Simulation summary

| Compound | Space group | Functional | Mixing energy relative to MgGaAlSe2Te2 and MgGaAlSe2S2 in the C2 structure [meV per atom] |
|---|---|---|---|
| MgGaAlSe2TeS | P1 | DFT-LDA | 7.831 |